First-principles data

Formula	Space group	Method	Remark	Energy of mixing from HgCN2 and HgCP2 in the P21/c structure [meV/atom]
Hg4C4PN7	P1, no. 1	rVV10	doubtful: the cell and its end members may not have kept one structure	-41.26